MgSnN$_{2}$ in Pna2$_{1}$, No. 33, Al incorporated on the Sn sublattice | r2SCAN+rVV10, against HSE06's band edges | Al's acceptor level above the valence-band top 0.58 eV | defect's deepest level, from the nearer band edge 0.58 eV